First-principles data

Formula	Case	Functional	Remark	Result
bare NiAl(110)	surface Ni atom (bonded to 6 Al and 4 Ni, and to C of the adsorbate; 0.1 Å below the adsorbate-free surface's top heavy atom; one of 2 alike) beside intact adsorbed CH3, coverage 1.08 per nm²	RPBE ΔSCF on r²SCAN+rVV10 geometries	its lab check passed, but had no case like this	Ni 2p3/2 core-level binding energy relative to EF (calibrated against one experimental peak) 852.56 eV; binding energy offset of the nickel 2p3/2 photoemission peak from the substrate's own peak -0.31 eV
clean NiSi(010) slab (Miller indices referred to the Pnma cell with b shortest)	surface Ni atom (bonded to 4 Si, and to O of the adsorbate; 0.1 Å above the adsorbate-free surface's top heavy atom) beside intact adsorbed acetic acid, θ = 0.89 nm⁻²	PBEsol ΔSCF on r²SCAN+rVV10 geometries	its lab check passed, but had no case like this; the thin slab distorts; the surface is metastable, as it has a lower form; its calibration, in a metal, may not carry over; at best metastable, as a reacted form is lower	Ni 2p3/2 core-level binding energy relative to EF (calibrated against one experimental peak) 852.73 eV
gaseous bis(acetylacetonato)nickel (Ni(acac)2)	Ni atom (bonded to 4 O), molecule in isolation	r²SCAN ΔSCF on r²SCAN+rVV10 geometries	its lab check passed, but lacked some of these elements; its calibration, in a metal, may not carry over; functionals disagree widely; less sure for a transition metal in a compound	Ni 2p3/2 core-electron binding energy (CEBE) relative to vacuum after calibration to a single measured line 859.79 eV